DFT results

formula  case  method  calculated electronic gap of the thin slab model with its surface states prior to the reaction step [eV]  slab HOMO energy vs. vacuum before reaction [eV]  lowest unoccupied eigenvalue of the slab prior to the step (E_vac = 0) [eV]  calculated transition-state bandgap of the thin slab with surface states included [eV]  calculated final-state band gap E_g of the thin slab (with surface states, without any gas-phase product) [eV]  E_HOMO (slab, vs. vacuum, after reaction, any gas product removed) [eV]
SiO₂(101) (α-cristobalite, 4.9 single silanols/nm²)  reaction Zn-O-H* + GaMe3 → Zn-O-GaMe2* + CH4 (next cycle's ligand exchange; following O-H* + ZnMe2 → O-ZnMe* + CH4 and then O-ZnMe* + H2O → O-Zn(OH)* + CH4; the grafted Zn is bonded to one O and one OH of the surface), simulation cell of area 1.63 nm²  HSE06-D3(BJ)//r²SCAN+rVV10  6.74  -8.38  -1.64  5.29  5.65  -7.11